formula, symmetry, system, theory, remark, formation energy [eV]
GaAl3As3Bi, R3m, "neutral Ga vacancy (V_Ga), 32-atom cell, from the pure elements", r²SCAN, -, 3.09
Zr4CN3, P4/mmm, "neutral N vacancy (V_N) (site 2 of 2), under +2.4% of biaxial strain in the (001) plane, 32-atom cell, from the pure elements", DFT-LDA, doubtful, 3.84
ordered GaTe0.5Se0.5, P-6m2, "neutral native Se interstitial (Se_i), 32-atom cell, from the pure elements", PBE+D3(BJ), doubtful, 0.74
diamond cubic Si, Fd-3m, "neutral O interstitial, 32-atom cell, from the pure elements", GGA-PBEsol, doubtful, -2.40